Simulation summary

With PET-OMat-S (machine-learned potential), we obtain for SrAgIrGe2 (space group I-4m2) a heat of formation of -0.36 eV/atom.

Calculations on MnAuNi (space group I4mm) with BLYP (remark: not the ground state) yield a heat of formation of -0.06 eV/atom.

Calculations on Ca<sub>3</sub>La<sub>3</sub>AsP<sub>2</sub>S<sub>3</sub> (space group Cm) with HSE06 hybrid DFT yield a heat of formation of -1.98 eV/atom.

Calculations on Ga<sub>2</sub>AlBN<sub>4</sub> (space group P3m1) with vdW-DF3-opt1 yield a heat of formation of -0.81 eV/atom.

With r2SCAN meta-GGA, we obtain for Mo<sub>2</sub>SSe<sub>2</sub>Te (space group Pm) (remark: doubtful: it includes the strain energy of another functional's geometry) a heat of formation of -0.68 eV/atom.

With r2SCAN meta-GGA, we obtain for KNaZn2As2 (space group P-3m1) a heat of formation of -0.58 eV/atom.

Calculations on CuAu-ordered CuAlSe<sub>2</sub> with r2SCAN+rVV10 yield a heat of formation of -0.64 eV/atom.

With MACE-MPA-0 (machine-learned potential), we obtain for TaMoSi (space group Cmcm) a heat of formation of -0.37 eV/atom.

With OFR2, we obtain for CrMn2Ru (space group Fm-3m) (remark: doubtful) a heat of formation of 0.00 eV/atom.

Calculations on Mg<sub>2</sub>CdP<sub>2</sub> (space group P3m1) with r2SCAN meta-GGA yield a heat of formation of -0.55 eV/atom.

With DFT (PBEsol), we obtain for MgSnO<sub>3</sub> (space group C2/m) a heat of formation of -2.09 eV/atom.

With SOGGA, we obtain for Sr<sub>2</sub>CuAgF<sub>8</sub> (space group Fmmm) (remark: doubtful: it includes the strain energy of another functional's geometry) a heat of formation of -2.55 eV/atom.

With DFT (PBEsol), we obtain for TaNbAu<sub>3</sub> (space group Cmcm) a heat of formation of -0.13 eV/atom.

Calculations on NaCu<sub>3</sub>Se<sub>2</sub> (space group P-3m1) with PET-OMAD-S (machine-learned potential) yield a heat of formation of -0.27 eV/atom.

Calculations on Pb<sub>3</sub>ZnSe<sub>4</sub> (space group Amm2) with DFT (PBEsol) yield a heat of formation of -0.46 eV/atom.

With r2SCAN meta-GGA, we obtain for Hf<sub>6</sub>PtAl<sub>2</sub> (space group P-62m) a heat of formation of -0.52 eV/atom.

With DFT (PBEsol), we obtain for Cs3RbBr4 (space group Cmmm) a heat of formation of -1.89 eV/atom.

With RPA@r2SCAN, we obtain for PtCu (space group Pm-3m) a heat of formation of -0.11 eV/atom.

Calculations on Cu2InAlOSe3 (space group P1) with r2SCAN meta-GGA yield a heat of formation of -0.82 eV/atom.

With r2SCAN meta-GGA, we obtain for Ti<sub>2</sub>Pt<sub>2</sub>NiCuAl<sub>2</sub> (space group P-4m2) a heat of formation of -0.81 eV/atom.

Calculations on KOsF<sub>6</sub> (space group R-3) with MS0 yield a heat of formation of -2.06 eV/atom.

Calculations on Ca<sub>4</sub>IrRh<sub>3</sub>Ag<sub>2</sub> (space group Cm) with MACE-MPA-0 (machine-learned potential) yield a heat of formation of -0.31 eV/atom.

With HSE06 hybrid DFT, we obtain for TaNbRu<sub>3</sub> (space group Cmcm) a heat of formation of -0.39 eV/atom.

Calculations on WTi<sub>3</sub>Si<sub>3</sub>Ge (space group Pm) with DFT (PBEsol) yield a heat of formation of -0.43 eV/atom.

Calculations on SnO<sub>2</sub> (space group C2/m) with DFT-LDA (remark: doubtful: it includes the strain energy of another functional's geometry) yield a heat of formation of -1.99 eV/atom. In the lab, SnO2 (tetragonal, P42/mnm) shows a formation enthalpy of -577.6 kJ/mol (298.15 K).

Calculations on Ti<sub>3</sub>In (space group Pm-3n) with DFT (PBEsol) yield a heat of formation of -0.18 eV/atom.

Calculations on KGeSb (space group P6<sub>3</sub>mc) with DFT (PBEsol) yield a heat of formation of -0.25 eV/atom.

Calculations on In<sub>2</sub>Ga<sub>2</sub>AsP<sub>3</sub> (space group R3m) with HSE06 hybrid DFT yield a heat of formation of -0.24 eV/atom.

Calculations on LaYLuF<sub>3</sub>Br<sub>6</sub> (space group Cm) with PET-MAD-S 1.6+D3(BJ) (machine-learned potential) yield a heat of formation of -3.04 eV/atom.

Calculations on Mg<sub>3</sub>Zn<sub>3</sub>S<sub>4</sub>Te<sub>2</sub> (space group P3m1) with PET-OMat-S (machine-learned potential) yield a heat of formation of -0.85 eV/atom.

Calculations on Hf<sub>2</sub>InN<sub>2</sub> (space group P2/m) with optB86b-vdW (remark: doubtful: it includes the strain energy of another functional's geometry) yield a heat of formation of -1.20 eV/atom.

Calculations on LuGaTe<sub>3</sub> (space group Cmc2<sub>1</sub>) with r2SCAN+D3(BJ) yield a heat of formation of -0.95 eV/atom.